Simulation summary

Calculations on PtVSnS6 (Cm) with r²SCAN+D3(BJ) (remark: doubtful: the cell and its end members may not have kept one structure) yield an enthalpy of mixing ΔH_mix from the C2/m end members SnPt2S6 and SnV2S6 of 35.86 meV/atom.